First-principles data

With r2SCAN+rVV10, we obtain for Pnma GeSe(100) on Pnma CuSbS2(001) a work of separation of 0.439 J/m², a shortest distance across of 2.44 Å and an interface dipole of -0.185 eV.

With r2SCAN+rVV10 with HSE06 band edges, we obtain for the NaCl(100)/ZnAl₂Se₄(100) interface a valence offset (film less substrate) of -0.299 eV and a conduction offset (film less substrate) of 3.16 eV.

With r2SCAN+rVV10 with HSE06 band edges, we obtain for the rhombohedral LaAlO₃(11-20)/Te(10-10) interface a valence offset (film less substrate) of -2.70 eV and a conduction offset (film less substrate) of 2.13 eV.

Calculations on the Nd(0001)/AlN(0001)A interface, coincidence cell 2 with r2SCAN+rVV10 with HSE06 band edges (remark: this method failed a lab check: a barrier's change between two metals on one substrate; 4f levels left out) yield an electron barrier of 3.00 eV and a hole barrier of 2.64 eV.

With r2SCAN+rVV10 with HSE06 band edges, we obtain for the FeAs₂(101)/PbZrO₃(001) interface a valence offset (film less substrate) of 1.82 eV and a conduction offset (film less substrate) of -0.385 eV.

With r2SCAN+rVV10 with HSE06 band edges, we obtain for Rh(001) bonded to Li₂O(111) (antifluorite type) an electron barrier of 4.17 eV.

With r2SCAN+rVV10, we obtain for Fm-3m YH2(111) on P63mc AlN(0001)A, fit 2 (remark: this method failed a lab check: work of separation) a work of separation of 2.32 J/m².

With r²SCAN, we obtain for YPaC3 (space group P4/mmm) a volume of 15.2 Å³/atom.

Calculations on the Zr₃MgN(110) surface (space group Pm-3m, no. 221) with r2SCAN+rVV10 yield a work function of 3.48 eV.

With r2SCAN+rVV10, we obtain for a film of TiB₂(10-11) on NiSi(001) a work of separation of 3.49 J/m², a shortest distance across of 2.03 Å and a contact potential of -0.0235 eV.

With r2SCAN+rVV10 with HSE06 band edges, we obtain for Pm-3m TiRu(100) on P63mc AlN(10-10), fit 2 (remark: this method failed a lab check: a barrier's change between two metals on one substrate) an electron barrier of 3.15 eV and a hole barrier of 2.49 eV.

With r2SCAN+rVV10, we obtain for a film of Ni(110) on cubic CdSe(110) a shortest distance across of 2.39 Å and an interface dipole of -0.184 eV.

Calculations on a film of Pt(111) on rhombohedral Ga₂O₃(01-12), coincidence cell 2 with r2SCAN+rVV10 (remark: this method failed a lab check: work of separation) yield a work of separation of 1.81 J/m².

With r2SCAN+rVV10, we obtain for a film of tetragonal BaTiO₃(110) on AgAlO₂(10-10) a work of separation of 0.789 J/m², a shortest distance across of 1.98 Å and an interface dipole of -1.20 eV.

Calculations on a film of NaCl(100) on MgH₂(100) with r2SCAN+rVV10 yield a work of separation of 0.187 J/m², a shortest distance across of 2.23 Å and an interface dipole of -1.01 eV.

With r2SCAN+rVV10, we obtain for Fm-3m BaS(100) on P212121 BaGeO3(001) a work of separation of 0.788 J/m², a shortest distance across of 2.62 Å and an interface dipole of 0.754 eV.

Calculations on Cmcm ZrGe2(010) on Fm-3m KF(100) with r2SCAN+rVV10 with HSE06 band edges (remark: this method failed a lab check: a barrier's change between two metals on one substrate) yield an electron barrier of 0.947 eV and a hole barrier of 7.45 eV.

With r2SCAN+rVV10, we obtain for the (100) surface of Sc6Al2O (space group Fm-3m) a surface energy of 1.48 J/m2.

With r2SCAN+rVV10 with HSE06 band edges, we obtain for the La₂O₂Se(0001)/LaSb₅O₁₂(10-11) interface a valence offset (film less substrate) of 1.39 eV and a conduction offset (film less substrate) of -0.0543 eV.

Calculations on AlPd on amorphous ZrO₂ with r2SCAN with HSE06 band edges (remark: a learned potential made the glass; doubtful) yield a hole barrier of 3.99 eV.

Calculations on a film of BaS(100) on SnTe(100), coincidence cell 2 with r2SCAN+rVV10 yield a work of separation of 0.454 J/m², a shortest distance across of 2.66 Å and an interface dipole of -0.904 eV.

With r2SCAN+rVV10, we obtain for Pnma IrGe(011) on F-43m GaSb(110) a shortest distance across of 2.45 Å and an interface dipole of 0.184 eV.

With a dielectric-dependent hybrid with spin–orbit coupling, we obtain for NaTa0.25Sb0.75O3/AgNbO3 on GdScO3(001) (remark: this method failed a lab check: barrier for electrons) an electron barrier from the first layer into the second of -0.338 eV.

With r2SCAN+rVV10, we obtain for a film of Zr(0001) on CuS(0001) a work of separation of 4.59 J/m², a shortest distance across of 2.38 Å and a contact potential of 0.632 eV.